First-principles data

In3GaPAs3 in P3m1, (11-20) surface, 6.3 Å film; r2SCAN+D4; ionization potential 5.50 eV
monoclinic BaN3Cl in P21/m, v(N)^0 (2-fold site), 30-atom simulation cell; HLE16; total spin moment per cell 1.007 μB
trigonal SrSbAsO6 in P312, As(i)^0, 27-atom simulation cell; r²SCAN; largest atomic shift in the host crystal 1.534 Å
orthorhombic MgCdSTe in Pmc21; MACE-MPA-0 (machine-learned potential); compression modulus 42 GPa